We ran PBEsol on the (10-11) surface of Na3Bi [#165] (film thickness 10.3 Å) and found that its electron affinity χ is 3.17 eV.
When the (100) surface of Hf4Fe [#87] (film thickness 7.7 Å) is calculated with LDA+SOC, the net magnetization is 0.00 μB per atom.
When a silver atom occupying a magnesium lattice site (next to 3 Mg, 3 Pd and 1 Zn) in Mg6Pd2Zn [#164] (on 1 of 24 sublattice sites) is calculated with HSE06 (remark: doubtful: the cell, or its vacuum, may be too small for this result), the substitution energy E_sub is -0.04 eV.
When the (110) surface of Hf2ZrCo3 [P4/mmm] (8.8 Å film) is calculated with r2SCAN (remark: doubtful), the work function φ is 4.02 eV.
When La5NO2SeS3 [#8] is calculated with r2SCAN, the V/N is 22.7 Å3/atom.
When the (110) surface of IrNi3 [#123] (film thickness 9.2 Å) is calculated with HSE06 (remark: doubtful: the cells may be in different spin or electronic states, so their differences needn't come from the stated change), the density of electronic states g(E) within roughly 0.2 eV on either side of the Fermi level is 0.271 states/eV per atom, the spin polarisation near the Fermi level is -12.68 % and the largest single-site spin moment (m_max) is 1.154 μ_B.
When Co5Ni2 [C2/m] is calculated with EAM (force field), the V/N is 11.8 Å3/atom.
When the (100) surface of AgPS [#62] (film thickness 5.9 Å) is calculated with MS-B86bl (remark: doubtful: it includes the strain energy of another functional's geometry), the surface energy is 0.08 J m-2.